crystal	symmetry	functional	result
Ba2Np3Se8	C2/m, #12	r2SCAN+rVV10	hole mass (along b) 8.1 m_e; hole mass (at 16° from the normal to the bc plane) 12 m_e; hole mass (at 16° from c) 34 m_e
KAmHfZrO6	Cm, #8	r²SCAN	hole mass (at 6° from the normal to the ab plane) 7.5 m_e; hole mass (along b) 8.6 m_e; hole mass (at 6° from a) 32 m_e
C11H22N2S4	P2_1, #4	r2SCAN+rVV10	hole mass (along c) 8.1 m_e; hole mass (along b) 24 m_e
MnSnTeO6	P-31c, #163	r2SCAN+U	hole mass (in the ab plane) 14 m_e; hole mass (along c) 24 m_e
NdTiO3	Pnma, #62	r2SCAN+U	hole mass (along b) 5.3 m_e; hole mass (along c) 8.2 m_e; hole mass (along a) 12 m_e
AgB2S4O16	P-1	r²SCAN	hole mass (at 12° from [01−1]) 5.0 m_e; hole mass (at 17° from a) 18 m_e; hole mass (at 10° from [1−1−1]) 35 m_e
Cs2SiOS2	P-1	r2SCAN+rVV10	hole mass (at 23° from the normal to the bc plane) 5.5 m_e; hole mass (at 10° from [011]) 9.2 m_e; hole mass (at 22° from [11−1]) 30 m_e
PaP2S6	P4_2/m, #84	r2SCAN+rVV10	hole mass (in the ab plane) 6.0 m_e; hole mass (along c) 6.4 m_e
PbHoCuSe3	Pnma, #62	r²SCAN	hole mass (along b) 0.48 m_e; hole mass (along a) 1.6 m_e; hole mass (along c) 2.2 m_e
Cs2Pb2Cl5F	Amm2	r2SCAN+rVV10	hole mass (along a) 0.23 m_e; hole mass (along c) 0.31 m_e; hole mass (along b) 0.66 m_e
Ba2BeSb2	Ibam, #72	r2SCAN+rVV10	hole mass (along a) 0.33 m_e; hole mass (along c) 0.60 m_e; hole mass (along b) 1.1 m_e
MnSbO4	Pnc2, #30	r2SCAN+U	hole mass (along b) 4.8 m_e; hole mass (along c) 5.4 m_e; hole mass (along a) 12 m_e
Li8Sb2S	Immm, #71	r²SCAN	hole mass (along a) 0.21 m_e; hole mass (along b) 0.94 m_e; hole mass (along c) 26 m_e
Rb3GeSe3	C2/m	r2SCAN+rVV10	hole mass (at 2° from the normal to the ab plane) 0.86 m_e; hole mass (along b) 1.4 m_e; hole mass (at 2° from a) 4.2 m_e
Li2NdGdF8	I-4, #82	r²SCAN	hole mass (in the ab plane) 27 m_e; hole mass (along c) 22 m_e
K3(O2)2Cl	Immm	r²SCAN	hole mass (along b) 3.3 m_e; hole mass (along a) 16 m_e; hole mass (along c) 21 m_e
C12H12Cl4N2Pd	P-1, #2	r2SCAN+rVV10	hole mass (at 11° from [10−1]) 1.7 m_e; hole mass (at 3° from b) 9.8 m_e; hole mass (at 19° from [1−11]) 18 m_e
Li2BaGeTeS3	Cm, #8	r2SCAN+rVV10	hole mass (at 19° from the normal to the bc plane) 0.58 m_e; hole mass (along b) 1.1 m_e; hole mass (at 19° from c) 2.3 m_e
C12H22Cl2MgN10O6	P-1, #2	r2SCAN+rVV10	hole mass (at 2° from a) 1.5 m_e; hole mass (at 2° from the normal to the ac plane) 25 m_e
MgInAlSe4	I-4, #82	r2SCAN+rVV10	hole mass (in the ab plane) 2.3 m_e; hole mass (along c) 2.5 m_e
Li2GaVO4	P-1, #2	r2SCAN+U	hole mass (at 2° from [011]) 4.8 m_e; hole mass (at 16° from [11−1]) 40 m_e
C9H11MnN9O2	C2/c, #15	r2SCAN+rVV10	hole mass (along c) 8.4 m_e
Bi2CdHfO6	R3, #146	r²SCAN	hole mass (in the ab plane) 2.0 m_e; hole mass (along c) 15 m_e
CsNaTe	P4/nmm, #129	r2SCAN+rVV10	hole mass (in the ab plane) 1.1 m_e; hole mass (along c) 3.9 m_e
TlV3O6(SeO3)2	P63	r2SCAN+rVV10	hole mass (in the ab plane) 2.6 m_e
BaSc2Ge3O10	P21/m	r²SCAN	hole mass (at 3° from a) 5.2 m_e; hole mass (along b) 7.2 m_e; hole mass (at 3° from the normal to the ab plane) 14 m_e
Fe2SnCl6	C2/m, #12	r2SCAN+U	hole mass (at 16° from [10−1]) 1.1 m_e; hole mass (at 13° from [101]) 1.8 m_e; hole mass (along b) 4.6 m_e
C3H2N2O3	P2_1/c, #14	r2SCAN+rVV10	hole mass (at 5° from the normal to the ab plane) 1.1 m_e; hole mass (at 5° from a) 4.2 m_e; hole mass (along b) 37 m_e
CsTbZnTeSe2	Cmcm, #63	r2SCAN+rVV10	hole mass (along a) 0.20 m_e; hole mass (along c) 0.98 m_e; hole mass (along b) 4.2 m_e
K2MgI2Br2	C2/m, #12	r2SCAN+rVV10	hole mass (at 2° from c) 0.56 m_e; hole mass (along b) 8.4 m_e; hole mass (at 2° from the normal to the bc plane) 16 m_e
Sr2PdO3	Immm, #71	r²SCAN	hole mass (along b) 0.65 m_e; hole mass (along a) 6.2 m_e
CrPuO4(OH)2	P-1, #2	r²SCAN	hole mass (at 8° from [1−11]) 0.82 m_e; hole mass (at 11° from [1−1−1]) 1.9 m_e; hole mass (at 10° from [11−1]) 2.0 m_e